First-principles data

compound, symmetry, functional, net magnetization [μB per atom]
SrSnN2, R-3m, r2SCAN, 0.00